Relaxed structures from a DFT study of the gas-phase protolysis SiCl4 + PH3 → PH2SiCl3 + HCl

They can include metastable forms and fragments. Learned potentials proposed many of the starting structures.

A free molecule (3 Cl, 2 H, 1 P and 1 Si atoms, singlet), relaxed in ωB97X-D3(BJ):
7
pbc="F F F"
P 1.14 -0.453 0.992
H 0.625 -1.764 0.815
H 1.971 -0.506 -0.158
Si -0.528 0.446 -0.154
Cl -0.07 2.384 -0.566
Cl -0.926 -0.495 -1.913
Cl -2.212 0.388 0.985
